crystal	symmetry	case	functional	work function φ [eV]
NbFeSn	F-43m, no. 216	(100) surface plane	r2SCAN meta-GGA	3.66
Sc3NiPt2	P-3m1, no. 164	(21-32) surface plane, ISPIN = 1	r2SCAN meta-GGA	3.42
YHfNi2	Amm2, no. 38	(110) surface plane, ISPIN = 1	r2SCAN meta-GGA	3.07
ordered OsSiTe0.5Se0.5	P2_1, no. 4	(102) surface plane	DFT (PBEsol)	4.82